First-principles data

[DFT-PBEsol] Nb5Ru (P4/mmm): lowest zone-center optical phonon frequency (negative if imaginary) = 78.90 cm-1
[DFT-PBEsol] Zr6C2N (P42/mnm): lowest zone-center optical phonon frequency (negative if imaginary) = 59.11 cm-1
[EAM (force field)] FeCoPt4Ni4 (No. 99) (remark: doubtful: it relaxed to a cell whose proportions differ from the given one's by over 8%): lowest zone-center optical phonon frequency (negative if imaginary) = 49.55 cm-1
[DFT-PBEsol] TaAu2Cu (No. 99): lowest zone-center optical phonon frequency (negative if imaginary) = 67.91 cm-1
[DFT-r2SCAN] LaYFe2CGe2 (No. 8): lowest zone-center optical phonon frequency (negative if imaginary) = 109.0 cm-1
[DFT-PBEsol] Ir2CoZn (No. 99): lowest zone-center optical phonon frequency (negative if imaginary) = 127.5 cm-1
[MACE-MPA-0 (machine-learned potential)] La3GaO (No. 12): lowest zone-center optical phonon frequency (negative if imaginary) = 31.82 cm-1
[DFT-r2SCAN] WCrFeAl (No. 216): lowest zone-center optical phonon frequency (negative if imaginary) = 173.0 cm-1
[MACE-MPA-0 (machine-learned potential)] La2Ir2Ni (Immm): lowest zone-center optical phonon frequency (negative if imaginary) = 50.76 cm-1
[MACE-MPA-0 (machine-learned potential)] ZnMoN2 (No. 194): lowest zone-center optical phonon frequency (negative if imaginary) = -42.45 cm-1
[EAM (force field)] Ni7Al (I4/mmm): lowest zone-center optical phonon frequency (negative if imaginary) = 159.5 cm-1
[DFT-PBEsol] Ca2PtAu (P21/m): lowest zone-center optical phonon frequency (negative if imaginary) = 48.15 cm-1